Simulation summary

Within r2SCAN+rVV10, cubic ordered Hg0.25Cd0.75S [P-43m] is found to have a mass density of 5.50 g/cc, a ΔE vs. competing phases of 15 meV per atom and a cohesive energy (E_coh) of 2.75 eV atom⁻¹. Within DFT (r2SCAN), ZrPt8 [I4/mmm] is found to have a mass density of 19.39 g/cc, a ΔE vs. competing phases of -35 meV per atom, a cohesive energy (E_coh) of 6.23 eV atom⁻¹ and a Fermi-level density of states of 0.93 per eV per atom.